crystal  symmetry  case  functional  remark  result
Si27C18O45H54 supercell representing low-k OSG (SiCOH) with 2 terminal methyls per 3 Si  -  one Ne atom, at one cell's lowest site, centred 2.25 Å from the nearest atom of the undisturbed glass, closest contact Ne to H 2.54 Å  r²SCAN+rVV10  not checked against measurements; the glass is a bond-switching model  solution energy E_sol (gas-phase reference, negative = bound) -0.15 eV; zero-point energy (ZPE) contribution to the energy of solution 0.01 eV
an extra In atom in amorphous Ta2N  -  relaxed from the largest voids, mean over sites  RPBE on r²SCAN geometries  not checked against measurements; a learned potential made the glass  solution energy with respect to elemental bulk In 1.55 eV
titanium carbide (TiC)  Fm-3m, No. 225  Ni substitutional on Ti, rich limits set by the pure elements or spontaneous vacancies, ignoring other compounds  optB86b-vdW on r²SCAN geometries  not checked against measurements  solution energy of Ni under Ti-rich conditions, relative to bulk Ni 3.70 eV; solution energy of Ni under C-rich conditions, relative to bulk Ni 2.83 eV
cobalt (Co)  Fm-3m, No. 225  H bound to a monovacancy, ferromagnetic, H next to 5 Co, including the vacancy's formation, H taken from H2 gas  r²SCAN on rescaled RPBE geometries  not checked against measurements; this functional tends to overestimate metals' moments  heat of solution without zero-point correction 1.78 eV; heat of solution with the ZPE correction calculated in RPBE 1.78 eV
scandium trialuminide (Al3Sc)  Pm-3m, No. 221  Na substitutional on Sc  PBEsol on r²SCAN geometries  not checked against measurements  solution energy of Na relative to bulk Na and bulk Sc 2.61 eV
MoSi2  I4/mmm  Ge on Mo's site, rich limits set by the pure elements or spontaneous vacancies, ignoring other compounds  PBEsol on r²SCAN geometries  not checked against measurements; may not be converged with the cell's size  solution energy of Ge under Mo-rich conditions, relative to bulk Ge 5.51 eV; solution energy of Ge under Si-rich conditions, relative to bulk Ge 3.71 eV
extra Co atom in hydrogenated amorphous silicon carbide (SiC:H) with 42% H  -  charge +2, Fermi level at mid-gap, mean over cells' lowest sites  PBEsol on r²SCAN geometries  not checked against measurements; the glass is a bond-switching model; charge or spin leaves the guest in some cells; this method may prefer other sites  solution energy with respect to elemental bulk Co 3.96 eV; solution energy relative to an isolated Co atom -1.86 eV
extra Ru atom in fluorosilicate glass (SiOF) with 7% F  -  charge +3, Fermi level at mid-gap, mean over cells' lowest sites  r²SCAN+rVV10 on r²SCAN geometries  not checked against measurements; the glass is a bond-switching model  solution energy with respect to elemental bulk Ru 10.93 eV; solution energy relative to an isolated Ru atom 4.26 eV
added Ru atom in a-SiCN:H (H content 39 at.%)  -  charge +2, Fermi level at mid-gap, mean over cells' lowest sites  r2SCAN meta-GGA  not checked against measurements; the glass is a bond-switching model; the glass settled further in some cells  solution energy with respect to elemental bulk Ru 4.70 eV; solution energy relative to an isolated Ru atom -1.57 eV
Ni_i in amorphous Si3N4  -  charge -1, Fermi level at mid-gap, mean over cells' lowest sites  HSE06 on r²SCAN geometries  not checked against measurements; a learned potential made the glass; the guest binds to a flaw of the glass in some cells; charge or spin leaves the guest in some cells  solution energy relative to an isolated Ni atom -2.02 eV
ruthenium aluminide (RuAl)  Pm-3m, No. 221  interstitial S, most stable site, S next to 2 Al and 4 Ru, S taken from H2S with release of H2  r²SCAN+rVV10 on rescaled r²SCAN geometries  not checked against measurements  heat of solution without zero-point correction 2.88 eV; solution energy E_sol with r²SCAN ZPE 2.83 eV
nickel monoaluminide (NiAl)  Pm-3m, No. 221  Mo substitutional on Ni  optB86b-vdW on r²SCAN geometries  not checked against measurements  solution energy of Mo relative to bulk Mo and bulk Ni 1.90 eV
interstitial Ru atom in porous organosilicate glass (SiCOH) with two methyls per three Si atoms  -  charge -1, Fermi level at mid-gap, mean over cells' lowest sites  HSE06 on r²SCAN geometries  not checked against measurements; the glass is a bond-switching model  solution energy relative to an isolated Ru atom 0.69 eV
Ir_i in amorphous Ta50Si20N30  -  relaxed from the largest voids, mean over sites  r2SCAN meta-GGA  not checked against measurements; a learned potential made the glass; the glass settled further at some sites  solution energy with respect to elemental bulk Ir -0.64 eV
glassy Ta2O5  -  one N2 molecule, at one cell's lowest site, centred 3.24 Å from the nearest atom of the undisturbed glass, closest contact N to O 2.96 Å  PBE0-D3(BJ) on r²SCAN+rVV10 geometries  not checked against measurements; a learned potential made the glass  solution energy E_sol (gas-phase reference, negative = bound) -0.35 eV
nickel monosilicide (NiSi)  Pnma, No. 62  interstitial Cu  RPBE on r²SCAN geometries  not checked against measurements; it pushes an atom of Ni off its site  Cu defect formation energy (reference: elemental bulk Cu) 1.65 eV
amorphous silicon oxyfluoride (SiOF) whose F atomic fraction is 7% (represented by Si36F8O68)  -  one Ne atom, at one cell's lowest site, centred 3.12 Å from the nearest atom of the undisturbed glass, closest contact Ne to F 3.14 Å  r²SCAN on r²SCAN+rVV10 geometries  not checked against measurements; the glass is a bond-switching model  solution energy E_sol (gas-phase reference, negative = bound) -0.07 eV
extra Co atom in OSG (SiCOH) with a methyl group on every Si  -  charge +2, Fermi level at mid-gap, mean over cells' lowest sites  PBEsol on r²SCAN geometries  not checked against measurements; the glass is a bond-switching model  solution energy with respect to elemental bulk Co 5.78 eV; solution energy relative to an isolated Co atom -0.04 eV
titanium nitride (TiN)  Fm-3m, No. 225  Co substitutional on N  RPBE on r²SCAN geometries  not checked against measurements  solution energy of Co relative to bulk Co and N2 5.06 eV
an extra Cu atom in amorphous Ta4N5  -  relaxed from the largest voids, mean over sites  RPBE on r²SCAN geometries  not checked against measurements; a learned potential made the glass; the glass settled further at some sites  solution energy with respect to elemental bulk Cu 1.13 eV
trinickel aluminide (Ni3Al)  Pm-3m, No. 221  interstitial F, most stable site, F next to 1 Al and 3 Ni, F taken from HF with release of H2  r2SCAN meta-GGA  not checked against measurements; run without spin, though r2SCAN would give the crystal moments  heat of solution without zero-point correction 3.57 eV; zero-point-corrected energy of solution ΔE_sol 3.54 eV
OsAl intermetallic  Pm-3m, No. 221  N at a vacancy trap on the Os sublattice, N next to 2 Al and 3 Os, including the vacancy's formation, N taken from N2 gas, removed Os referred to the pure element  r2SCAN meta-GGA  not checked against measurements  heat of solution without zero-point correction 1.90 eV; zero-point-corrected energy of solution ΔE_sol 1.93 eV
an extra Rh atom in organosilicate glass (SiCOH) with one methyl group to each Si  -  charge +2, Fermi level at mid-gap, mean over cells' lowest sites  HSE06 on r²SCAN geometries  not checked against measurements; the glass is a bond-switching model  solution energy relative to an isolated Rh atom 1.47 eV
glassy Nb2O5  -  one Ar atom, at one cell's lowest site, centred 2.89 Å from the nearest atom of the undisturbed glass, closest contact Ar to O 2.95 Å  rev-vdW-DF2 on r²SCAN+rVV10 geometries  not checked against measurements; a learned potential made the glass  solution energy E_sol (gas-phase reference, negative = bound) -0.10 eV